Formula & Space group & System & Method & Result \\
\hline
ZrRh2Au & P4/mmm & on the lattice of ZrRh2Cu & HSE06 & lowest q = 0 optical phonon frequency ν_opt (minus sign if imaginary) 140.6 cm⁻¹ \\
Nb2RhSi2 & P4/mbm & - & PBEsol & lowest q = 0 optical phonon frequency ν_opt (minus sign if imaginary) 128.1 cm⁻¹; phonon-limited in-plane resistivity ρab at 300 K 68.78 μΩ·cm; c-axis resistivity due to electron-phonon scattering at 300 K 70.22 μΩ·cm; electron-phonon coupling constant λ 0.449; mean free path of electrons at 300 K 2.914 nm \\
ordered Cd₀.₅Mg₀.₅Te & P4/mmm & - & PBEsol & lowest q = 0 optical phonon frequency ν_opt (minus sign if imaginary) 31.49 cm⁻¹ \\
ordered In₀.₈Al₀.₂N & R3m & -4.5% [11̄00] uniaxial strain & PBEsol & lowest q = 0 optical phonon frequency ν_opt (minus sign if imaginary) 48.91 cm⁻¹ \\
Sr₃STe₂ & I4/mmm & - & PBEsol & lowest q = 0 optical phonon frequency ν_opt (minus sign if imaginary) 43.42 cm⁻¹; average high-frequency dielectric constant 5.866; κl,avg (300 K) 3.302 W m-1 K-1; κL (⊥ c, 300 K) 3.888 W m-1 K-1; mean κ_lat of the monoisotopic crystal at T = 300 K 3.344 W m-1 K-1; direction-averaged n(0) 2.422 \\
InZnTiHf & P4mm & (001)-plane biaxial strain: +1.2% & r2SCAN & lowest q = 0 optical phonon frequency ν_opt (minus sign if imaginary) 95.92 cm⁻¹ \\
ZrPtPd2 & P4/mmm & - & MACE-MPA-0 (machine-learned potential) & lowest q = 0 optical phonon frequency ν_opt (minus sign if imaginary) 124.8 cm⁻¹ \\
AlInZnSeTe₃ & P1 & - & HSE12 & lowest q = 0 optical phonon frequency ν_opt (minus sign if imaginary) 61.26 cm⁻¹ \\
Zn₂AuMgSe₄ & I4̄2m & - & PBEsol & lowest q = 0 optical phonon frequency ν_opt (minus sign if imaginary) 36.64 cm⁻¹ \\
KLuS2 & R-3m & on the lattice of KInS2 & PBEsol & lowest q = 0 optical phonon frequency ν_opt (minus sign if imaginary) 103.1 cm⁻¹ \\
Al₃NiMo₂ & R3̄m & - & PET-OMat-S (machine-learned potential) & lowest q = 0 optical phonon frequency ν_opt (minus sign if imaginary) 108.3 cm⁻¹ \\
ordered HgSe₀.₂₅Te₀.₇₅ & Pm & - & PBEsol & lowest q = 0 optical phonon frequency ν_opt (minus sign if imaginary) 14.42 cm⁻¹ \\
Pd₆TaSb & P4/mmm & - & PBEsol & lowest q = 0 optical phonon frequency ν_opt (minus sign if imaginary) 82.41 cm⁻¹; phonon-limited in-plane resistivity ρab at 300 K 31.95 μΩ·cm; c-axis resistivity due to electron-phonon scattering at 300 K 42.96 μΩ·cm; electron-phonon coupling constant λ 0.292; mean free path of electrons at 300 K 5.743 nm \\
rhombohedral Bi2Se3 & R-3m & -4.5% uniaxial strain along [0001], other dimensions held & rVV10 & lowest q = 0 optical phonon frequency ν_opt (minus sign if imaginary) 44.83 cm⁻¹ \\
SnPb₄STe₄ & R3m & - & PBEsol & lowest q = 0 optical phonon frequency ν_opt (minus sign if imaginary) 30.43 cm⁻¹; κl,avg (300 K) 1.082 W m-1 K-1; κL (⊥ c, 300 K) 1.056 W m-1 K-1; κL along the c axis at 300 K 1.134 W m-1 K-1; mean κ_lat of the monoisotopic crystal at T = 300 K 1.084 W m-1 K-1 \\
Zr₂NbS₃Te₃ & Cm & - & rVV10 & lowest q = 0 optical phonon frequency ν_opt (minus sign if imaginary) 57.24 cm⁻¹ \\